SnSiO₄ in P2₁/c, no. 14 by MACE-MPA-0 (machine-learned potential) => volume 10.1 Å³ per atom